Computed values

Compound	Space group	Case	Theory	Remark	Result	experiment
BaMnS2O8	R-3, no. 148	neutral H in an interstitial position (H_i), cell size N_atoms = 36	r2SCAN+rVV10	-	net spin moment of the cell 14.07 μB; largest spin moment on one atom 4.257 μB	-
In2Ga3Al3P8	Pm	Zn substituting for In (site 1 of 2), 1 in 4	r2SCAN+SOC	doubtful: it includes the strain energy of another functional's geometry	substitution energy 0.69 eV	-
CrTiZrN3	I4mm, no. 107	(110) surface plane, thickness t = 8.7 Å	r²SCAN	-	net moment 0.46 μB/atom	-
Ga2SeS	-	sheet	PBEsol	-	ionization energy 6.02 eV	-
Nb6Cu7	R-3m, no. 166	-	PBEsol	-	lowest optical phonon at the zone centre (negative if imaginary) 91.30 cm⁻¹	-
YPtAg	Cmcm, no. 63	(010) surface plane, thickness t = 9.5 Å	r²SCAN	-	density of states within about 0.2 eV of the Fermi level 0.431 states/eV per atom	-
15R-ZnS	R3m, no. 160	-	DD-RSH-CAM	-	calculated widest gap near the Fermi level 4.169 eV; calculated gap between filled and empty levels 4.169 eV	ZnS (β, F-43m): band gap 3.66 eV
CaNi4Si2	P4_2/mnm, no. 136	(001) surface plane, thickness t = 3.6 Å	SCAN+rVV10	-	work function 3.76 eV	-
YZnIn6	P4/mmm	neutral Y vacancy, 32-atom cell	r²SCAN	-	mean outward shift of the defect site's first shell of neighbours -0.135 Å; largest shift of a host atom 0.225 Å	-
CaCoF4	I4_1/a, no. 88	(101) surface plane, thickness t = 9.4 Å	PBEsol	-	ionization energy 3.98 eV	-
Fe2BiSb3F16	Cm, no. 8	-	r²SCAN	-	energy of formation -2.44 eV/atom	-
ScFeSi	-	(100) thin film, around 10 Å in thickness, indices relative to the ordered structure's axes, outermost Fe exchanged for Ni	PBEsol	-	net moment 0.08 μB/atom	-
Mg4Ta3TiN8	R-3m, no. 166	neutral N vacancy defect (VN) (next to 3 Mg, 2 Ta and 1 Ti), cell size N_atoms = 32	HSE06	-	density of states within about 0.4 eV of the Fermi level 0.213 states/eV per atom	-
La5ZrZn6Sn6	P31m, no. 157	pair in the close arrangement	r2SCAN+SOC	-	density of states within about 0.4 eV of the Fermi level 0.345 states/eV per atom	-
YScO3	R3, no. 146	La dopant on a Sc site (LaSc) (site 2 of 2), substitution level 1/8	HSE06	-	lattice constant a 5.697 Å; lattice constant c 14.59 Å; mean distance from the doped site to its 6 nearest neighbours 2.574 Å; change in volume per atom 0.773 %	-
Ti3Fe2Al	P4/mmm, no. 123	-	r²SCAN	-	energy of formation -0.25 eV/atom	-